Simulation summary

- Sc2O3 (scandia) (C2/m), (100) surface plane, 11.3 Å thick layer: rigid-ion Morse (force field) γ_surf 1.70 J m⁻²
- gudmundite (FeSbS), (010) surface plane, 11.7 Å thick layer: PET-OMAD-S (machine-learned potential) γ_surf 1.02 J m⁻²
- (010)-oriented VScGe2Si2 surface (Amm2), 3.6 Å thick layer: MACE-MPA-0 (machine-learned potential) γ_surf 1.24 J m⁻²
- (001)-oriented face-centered cubic titanium surface, 6.1 Å thick layer: spline MEAM (force field) γ_surf 1.52 J m⁻² [measured: Ti (phase not stated): mean surface energy 1.69 J/m² (at the melting point)]